Simulation summary

[GGA-PBEsol] cubic MgAg₂In [No. 225] (remark: not checked against measurements; the lattice has imaginary phonons at 295 K in one or more functionals): AFS (sum of spin-up and spin-down) = 25.8 Å⁻², vF (Fermi-surface average) = 14.1 ×10⁵ m/s, electronic density of states at the Fermi energy, N(EF) = 0.210 states/(eV atom)
[r²SCAN] LiRuIn2 [Fm-3m] (remark: not checked against measurements): AFS (sum of spin-up and spin-down) = 30.9 Å⁻², vF (Fermi-surface average) = 7.48 ×10⁵ m/s, electronic density of states at the Fermi energy, N(EF) = 0.481 states/(eV atom)
[GGA-PBEsol] α-Rh₂As (remark: not checked against measurements): AFS (sum of spin-up and spin-down) = 29.8 Å⁻², vF (Fermi-surface average) = 8.22 ×10⁵ m/s, electronic density of states at the Fermi energy, N(EF) = 0.345 states/(eV atom)
[r²SCAN] A15 trimolybdenum silicide (remark: not checked against measurements): AFS (sum of spin-up and spin-down) = 31.8 Å⁻², vF (Fermi-surface average) = 6.72 ×10⁵ m/s, electronic density of states at the Fermi energy, N(EF) = 0.438 states/(eV atom)
[RPBE] Re2C [P63/mmc] (remark: not checked against measurements): AFS (sum of spin-up and spin-down) = 27.6 Å⁻², vF (Fermi-surface average) = 8.03 ×10⁵ m/s, electronic density of states at the Fermi energy, N(EF) = 0.253 states/(eV atom)
[RPBE] Hf2PbC [P63/mmc] (remark: not checked against measurements): AFS (sum of spin-up and spin-down) = 22.5 Å⁻², vF (Fermi-surface average) = 7.11 ×10⁵ m/s, electronic density of states at the Fermi energy, N(EF) = 0.407 states/(eV atom)
[GGA-PBEsol] fluorite-type PtIn₂ (remark: not checked against measurements): AFS (sum of spin-up and spin-down) = 32.5 Å⁻², vF (Fermi-surface average) = 11.8 ×10⁵ m/s, electronic density of states at the Fermi energy, N(EF) = 0.382 states/(eV atom)
[r²SCAN] tetragonal YRu₂Si₂ [No. 139] (remark: not checked against measurements): AFS (sum of spin-up and spin-down) = 22.8 Å⁻², vF (Fermi-surface average) = 6.00 ×10⁵ m/s, electronic density of states at the Fermi energy, N(EF) = 0.414 states/(eV atom)